First-principles data

* terbium disulfide (102) surface [P21/c, No. 14]: DFT (r2SCAN) surface energy 0.69 J/m²